Calculated properties

r2SCAN run on tetragonal SrCdBi2 [I4/mmm, tetragonal] finished: bulk modulus = 35 GPa
r2SCAN run on YClF2 [Cmcm] finished: computed E_g^dir = 5.72 eV